According to HSE06, the La_Al defect in corundum (Al2O3) (charge +1, spin 1/2, about C1 symmetry, nucleus: O with 4 Al at 1.84 to 1.99 Å, 2.75 Å from the atom with the most spin) has a l = 1 component of the spin population in the atom's PAW sphere of 0.022 electrons.

At the HSE06 level, N_O-Cu_i in alpha-quartz SiO2 (charge +2, spin 1, about C1 symmetry, nucleus: N with 2 Si at 1.76 to 1.77 Å and 1 Cu at 1.85 Å, part of the defect and with the most spin) shows a l = 1 component of the spin population in the atom's PAW sphere of 0.616 electrons.